First-principles data

Crystal, System, Method, Remark, Charged-state formation energy (q = 0) [eV]
interstitially incorporated N₂ molecule in amorphous indium-gallium oxide (In:Ga molar ratio of 1:5), "E_F = E_CBM, with respect to N₂(g), site bordering a void, geometry at charge 0: N₂ molecule, both N atoms without metal bonds", hybrid DFT (HSE06), a learned potential made the glass; not checked against measurements; without dispersion; one site in one model, 1.41